First-principles data

Formula; Space group; System; Theory; Remark; Result
interstitial H near the interfaces of ZrO2 on an interfacial SiO2 layer on Si(001); -; 2.1 Å on the SiO2 side of interface 2, the first interface of SiO2 with ZrO2, bonds to 1 O (q = +1), to 1 Zr (q = -1); hybrid DFT (HSE06); "one site in one model; one charge is only metastable; this method missed its lab check; includes rebonding"; mass-weighted structural difference between the equilibrium geometries in charge states +1 and 0 7.0 amu^½ Å
SiO2(101) (α-cristobalite, 4.9 single silanols/nm²); -; "band of the rock of CH3 bonded to N (the higher in wavenumber of 2 such; one mode per cell) at the reacting site after the step O-HfCl3* + Me2NNH2 → O-HfCl2(NHNMe2)* + HCl (earlier: HfCl4 binds at O-H and loses Cl as HCl), slab model with a cell area of 1.6 nm²"; DFT (PBEsol); "such values missed their lab check in r2SCAN+rVV10; the product may have lower forms"; vibrational frequency in the harmonic approximation 1221 cm-1
H-free amorphous silicon oxycarbide with 9 at.% C (Si42C10O64 model); -; reaction Si-C + CH3OH → Si-OCH3 + H-C of one molecule with one Si-C bond, at one 1.95 Å bond picked as typical, with the attacked Si bonded to 2 O and 2 C, and the leaving C to 4 Si at angles of 96°, 103° and 127° to the bond, before the molecule comes; r²SCAN+rVV10; the glass is a bond-switching model; "net Bader charge of the silicon atom under attack 2.98 e; net Bader charge on the departing C -2.60 e"
Cl2 adsorbed on amorphous Al2O3 with 7.2 F per nm²; -; coverage 0.90 per nm², intact; r²SCAN+rVV10; "one small patch, and a learned potential made the glass; the surface is metastable, as it has a lower form"; "E_def(surface) 0.15 eV; E_def(adsorbate) 0.00 eV; interaction energy of adsorbate and substrate frozen in their adsorbed geometries -0.70 eV; non-local van der Waals contribution to the adsorption energy -0.19 eV; change in zero-point energy upon adsorption 0.03 eV; harmonic wavenumber of the highest-frequency adsorbate mode 520 cm-1"
bixbyite Y2O3; -; Ge_Y-Hf_Y complex, charge state 0, on the Y site with 6 O neighbors at 2.28 Å and the Y site with 6 O neighbors at 2.25–2.33 Å; DFT (r2SCAN); -; "O Bader charge (mean of 2 atoms, 1.6 Å from defect centre) -1.38 e; Bader charge of one O atom 2.6 Å from the defect center -1.43 e; Bader charge of one Y atom 2.9 Å from the defect center 2.21 e; Bader charge of one O atom 3.0 Å from the defect center -1.45 e; Bader charge of one O atom 3.1 Å from the defect center -1.44 e; Bader charge of one O atom 3.3 Å from the defect center -1.42 e"
reaction Ru(Me-amd)2(CO)2* → Ru(Me-amd)2(CO)* + CO* on Ru(10-15) precovered with 11.8 H per nm²; -; 1.69 nm² cell, Me-amd: N,N'-dimethylacetamidinate; harmonic transition-state theory on RPBE//rev-vdW-DF2; "an adsorbed state may be short-lived; DFT didn't follow the whole path; may be too fast, as any rise to the separated fragments isn't counted"; "log10 of the forward rate coefficient in s⁻¹ at 200 °C 8.6; log10 of the forward rate coefficient in s⁻¹ at 300 °C 9.4; log10 of the forward rate coefficient in s⁻¹ at 400 °C 10.0"
Mo; Im-3m; B-H pair (interstitial B and interstitial H), 108-site supercell, 1.91 Å apart, sharing 3 host neighbours, B beside 6 Mo, H beside 4 Mo; DFT (r2SCAN); -; "change in total relaxation volume on association of the two defects -0.3 Å^3; largest displacement among the host lattice atoms 0.43 Å; Bader charge on B -0.93 e; closest B-Mo contact 1.99 Å; Bader charge on H -0.45 e; closest H-Mo contact 1.80 Å"
the reactant complex of the gas-phase protolysis In(CH3)3 + CH3SH → In(CH3S)(CH3)2 + CH4; -; singlet; ωB97X-D3(BJ); -; "entropy change from the isolated reactants at 298 K and 1 bar -148.7 J/(mol K); overall charge on the first reactant's atoms by Hirshfeld (stockholder) partitioning -0.23 e"
beta-Ga2O3; #12; S_O-Zn_Ga complex, charge -1, on the O site with 3 Ga at 1.84 to 1.94 Å and the Ga site with 4 O at 1.84 to 1.87 Å, atom: Zn with 3 O at 1.89 to 1.93 Å and 1 S at 2.21 Å, part of the defect; r²SCAN ΔSCF; such values missed their lab check, which had only other elements; "ΔEB(Zn 2p) relative to Zn_Ga (q = -1) 0.25 eV; Zn 2p initial-state CLS vs. Zn_Ga (q = -1) 1.00 eV; final-state screening term in ΔEB(Zn 2p) relative to Zn_Ga(q = -1) -0.75 eV"
one N atom on free-standing monolayer h-BN with a divacancy; -; where it lands; HSE06-D3(BJ) on r²SCAN+rVV10 geometries; bonds of the sheet break open; "net spin magnetic moment μs 1 μ_B; size of the largest atomic magnetic moment antiparallel to the main moment, integrated over its PAW sphere 0.57 μ_B; maximum local moment magnitude, PAW-sphere integrated 0.62 μ_B; calculated Eg at Γ (70-atom periodic sheet) 2.15 eV"
Rh(111) with no preadsorbed species; -; "band of the C-H stretch of CH3 bonded to N (the higher in wavenumber of 2 such; 2 modes per cell) at the reacting site before the step NMe2* + H* → HNMe2 (earlier: HNMe2 dissociates at a bond to H), slab model with a cell area of 1.0 nm²"; rev-vdW-DF2; not checked against measurements; infrared band strength per cell for out-of-plane polarisation 40 km/mol
Si0.5Ge0.5(100), with OH on each dimer's Si and H on its Ge, on alternate sides of the row; -; etch step (*Ge)2(*GeH)Si(OH) + HF(g) → (*Ge)2SiF(OH) + *GeH2 (HF breaking the Si-Ge dimer bond), at the Si that starts bonded to O at 1.66, Ge at 2.39, Ge at 2.39 and Ge at 2.46 Å, whose 2.46 Å bond breaks, 1.22 nm² cell; HSE06-D3(BJ)//r²SCAN+rVV10; "its k-points omit Γ, so the gap may be too wide; one random arrangement of the alloy"; "calculated E_gap (thin slab, incl. surface states, before reaction) 1.89 eV; highest occupied level of the slab relative to the vacuum level before reaction -4.99 eV; slab conduction band minimum (CBM) including surface states, relative to vacuum, before reaction -3.10 eV; calculated transition-state bandgap of the thin slab with surface states 1.91 eV; calculated E_gap (thin slab, incl. surface states, products adsorbed) 1.93 eV"
dissociation of adsorbed AlI3 into adsorbed AlI2 and I on CO-precovered Al/Ni-terminated NiAl(110) (8.5 CO/nm²); -; periodic surface cell of 0.94 square nanometres; harmonic transition-state theory on r²SCAN+rVV10//rev-vdW-DF2; "the same calculation in rev-vdW-DF2 missed its lab check on clean surfaces' barriers; may be too fast, as any rise to the separated fragments isn't counted"; "log10 of the forward rate coefficient in s⁻¹ at 200 °C 4.0; log10 of the forward rate coefficient in s⁻¹ at 300 °C 5.3; log10 of the forward rate coefficient in s⁻¹ at 400 °C 6.3"
hydrolysis of Si-O in Si(OH)3-OGe(OH)3 by H2O with NH3 assistance, in water, cluster model of the SiGe oxide; -; 3 extra explicit H2O, [etchant] = 1 M, associative pathway; LC-ωPBE-D3(BJ)/SMD//B3LYP-D4; this method missed its lab check; "free energy of activation ΔG_act (25 °C, max. rise from reactants or any prior minimum) 58.2 kJ mol⁻¹; log10 of the Eyring rate constant per bond (s⁻¹) at 25 °C and 1 M etchant 2.6"
the 180° domain wall on (11-20) in R3c LiNbO3; -; the Y wall; DFT (r2SCAN); not checked against measurements; "domain wall formation energy (DWE) 173.6 mJ/m²; domain-wall migration barrier per unit area 42.8 mJ/m²; polarization change across the domain wall 166.5 μC/cm2"
bixbyite In2O3; #206; N_O-Sn_In complex, charge +1, spin 1/2, on the In site with 6 O at a mean 2.18 Å, about C1 symmetry, nucleus: In with 5 O at 2.13 to 2.33 Å and 1 N at 2.22 Å, 2.22 Å from the atom with the most spin; r²SCAN on HSE06 geometries; -; N↑ − N↓ in the atom's Voronoi cell -0.006 electrons